Calculated properties

When BiScO4 [P2/c] (reaction: release_O2) is calculated with the RPA on a reaction (on r2SCAN's orbitals, with some energies from r2SCAN) (remark: from its rivals and with the correction of another form of a product), the ΔE_RPA for O2 evolution is 0.04 eV per molecule.